{"formula": "CH3NC(CH3)(O)NCH3* + O* → CH3NC(CH3)(O)NCH2* + OH* on Co(0001)", "xc": "rev-vdW-DF2", "remark": "not checked against measurements", "reaction energy (each species adsorbed separately) [eV]": 0.16}
{"formula": "gaseous Hf(tBu)(OMe)3", "xc": "PBE0-D3(BJ)", "dipole moment [D]": 1.96, "HOMO energy [eV]": -6.03, "calculated HOMO-LUMO gap [eV]": 5.68, "zero-point energy [kJ/mol]": 638.9, "standard entropy at 298 K [J/(mol K)]": 593, "harmonic wavenumber of the strongest infrared band [cm-1]": 1225}
{"formula": "the reaction H2* + Br* → HBr* + H* on Si-terminated C49-TiSi2(021) (axes a < c < b)", "xc": "harmonic transition-state theory on r²SCAN+rVV10//rev-vdW-DF2", "remark": "the same calculation in rev-vdW-DF2 missed its lab check on barriers", "log10 of the forward rate constant in s⁻¹ (200 °C, per site at unit coverages)": -5.6, "log10 of the forward rate constant in s⁻¹ (300 °C, per site at unit coverages)": -3.0, "log10 of the forward rate constant in s⁻¹ (400 °C, per site at unit coverages)": -1.1, "log10 of the backward rate constant in s⁻¹ (300 °C, per site at unit coverages)": 8.1}
{"formula": "H/Si0.5Ge0.5(100)-(2×1) with 1 H on every dimer atom", "case": "reaction Si-H* + AlMe2(OiPr) → Si-AlMe(OiPr)* + CH4 (ligand exchange on a hydrogen-ended surface), surface supercell of 1.22 nm²", "xc": "transition-state theory on HSE06-D3(BJ)//r²SCAN+rVV10", "remark": "not checked against measurements; one random arrangement of the alloy", "log10 of the rate constant of crossing the barrier in s⁻¹ (from the adsorbed state, 100 °C)": -2.7, "log10 of the rate constant of crossing the barrier in s⁻¹ (from the adsorbed state, 200 °C)": 0.5, "log10 of the rate constant of crossing the barrier in s⁻¹ (from the adsorbed state, 300 °C)": 2.6, "log10 of the rate constant of crossing the barrier in s⁻¹ (from the adsorbed state, 400 °C)": 4.1}
{"formula": "O vacancy near the interface of SiO2 on Si0.5Ge0.5(001) strained to Si", "case": "5.6 Å deep in the a-SiO2 layer measured from interface 2, bonded to 2 Si", "xc": "r2SCAN", "remark": "one site in one model; shallow levels aren't counted", "stable charge across the gap of Si0.5Ge0.5 [e]": 0.00}
{"formula": "amorphous InGaZnO_x (In/Ga/Zn molar ratio 1/3/2)", "case": "O atom (bonded to 3 In and 1 Zn; 3.36 Å from the defect) at an O vacancy (charge +2; the missing O was bonded to 1 In, 1 Ga and 1 Zn; nearest metals In at 2.4 Å, Zn at 2.4 Å, Ga at 3.2 Å, Ga at 3.3 Å and In at 3.4 Å)", "xc": "r2SCAN", "remark": "such values missed their lab check; a learned potential made the glass; includes a lasting rearrangement of the glass", "quadrupole coupling C_Q of ¹⁷O [MHz]": -3.38, "field-gradient asymmetry η": 0.58}
{"formula": "breakdown of CHCCHCHC already adsorbed on Al-terminated θ-CuAl2(001) into co-products CCHCHC* and CH*", "xc": "rev-vdW-DF2", "remark": "this method missed its lab check; the surface itself rearranges", "activation barrier from the adsorbed reactant [eV]": 1.59}
{"formula": "sinoite (N2OSi2)", "case": "vacant O site, total magnetic moment 0 μB for q = +2 and 1 μB for q = +1", "xc": "HSE06", "remark": "one charge is never the lowest (negative U)", "mass-weighted displacement ΔQ between the charge states (+2/+1) [amu^½ Å]": 4.32, "largest displacement of an atom between the charge states (+2/+1) [Å]": 0.52}
{"formula": "magnesium-doped HfO2 in the polar Pca2_1 phase, Mg on 3.12% of cation sites with compensating V_O on 1.56% of O sites", "case": "cell relaxed to zero stress, single Hf31MgO63 SQS, all units switched together through Pbcm, oxygen penetrating the cation planes", "xc": "r2SCAN", "remark": "the same calculation in r2SCAN+rVV10 missed its lab check; real films switch at far lower fields", "intrinsic coercive field from the path's steepest slope (forward) [MV/cm]": 18.0, "intrinsic coercive field from the path's steepest slope (backward) [MV/cm]": 18.0}
{"formula": "the reaction IrF5* → IrF4* + F* on Si-terminated IrSi(011) (axes b < a < c)", "xc": "harmonic transition-state theory on optB88-vdW//rev-vdW-DF2", "remark": "the same calculation in rev-vdW-DF2 missed its lab check on barriers", "log10 of the forward rate constant in s⁻¹ (200 °C)": 11.3, "log10 of the forward rate constant in s⁻¹ (300 °C)": 11.6, "log10 of the forward rate constant in s⁻¹ (400 °C)": 11.8, "log10 of the backward rate constant in s⁻¹ (300 °C, per site at unit coverages)": -5.8}
{"formula": "clean Si(100)-p(2×2) surface with asymmetric dimers", "case": "reacted AsH3 (split into AsH2 (on Si) and H (on Si)), surface coverage 0.85 nm⁻²", "xc": "r²SCAN on r²SCAN+rVV10 geometries", "remark": "other products may be lower", "shift of the vacuum level by the adsorbate (relative to the adsorbate-free surface) [eV]": -0.08}
{"formula": "heavily Sb-doped Si3Ge (P-4m2) with 0.694% substitution on the Si sublattice (2.5×10²⁰ cm⁻³)", "case": "ordered alloy, periodic array of neutral dopants, site beside 2 Si and 2 Ge, at the undoped r2SCAN lattice, site symmetry mm2, no spin-orbit coupling", "xc": "LAK on r²SCAN geometries", "remark": "not checked against measurements; another form is close in energy, and other methods may prefer it", "shift of the valence band edge on doping (aligned at the host's cores) [eV]": -0.012, "spectral weight kept by the valence band edge [%]": 99, "share of the valence band edge on Sb [%]": 0.7, "shift of the conduction band edge on doping (aligned at the host's cores) [eV]": -0.027, "spectral weight kept by the conduction band edge [%]": 100, "share of the conduction band edge on Sb [%]": 1.5}
{"formula": "low-density amorphous SiO2 network", "case": "one Ar atom, bottleneck geometry for a single cell: centre to nearest atom of the empty glass 2.78 Å, ring composition 9 Si and 9 O, shortest guest–glass separation Ar···O 2.93 Å", "xc": "r²SCAN on r²SCAN+rVV10 geometries", "remark": "not checked against measurements; the glass is a bond-switching model", "barrier to permeation (highest point of the easiest path through the glass, relative to the free gas) [eV]": 0.15, "barrier to diffusion (highest point of the easiest path through the glass, relative to the lowest site) [eV]": 0.22}
{"formula": "I-transfer step from adsorbed Al(CH3)2I to the Cu(111) surface, Al(CH3)2I* → Al(CH3)2* + I*", "xc": "optB88-vdW//rev-vdW-DF2", "remark": "the same calculation in rev-vdW-DF2 missed its lab check; no saddle was found on the path; the top lies below the separated reactants or products", "energy of the proposed path's top above the adsorbed reactant [eV]": 0.07, "energy of the proposed path's top relative to the gas-phase reactant [eV]": -1.59}
{"formula": "interstitial H in amorphous In-Ga oxide (In:Ga = 1:5)", "case": "180-atom sample no. 7", "xc": "r²SCAN + transition-state theory", "remark": "a learned potential made the glass; the activation energy is too high, to judge by measurements", "activation energy of the defect's diffusivity (charge +1, 100 to 400 °C) [eV]": 1.19, "log10 of the diffusivity's Arrhenius prefactor in cm²/s (charge +1, 100 to 400 °C)": -1.4}
{"formula": "reaction Ni(PH3)(g) + e⁻ → Ni(g) + PH3⁺(g) + 2e⁻", "xc": "PBE0-D3(BJ)//ωB97X-D3(BJ)", "remark": "not checked against measurements; the double hybrid and the other functionals disagree", "thermochemical threshold energy at 0 K [eV]": 10.43}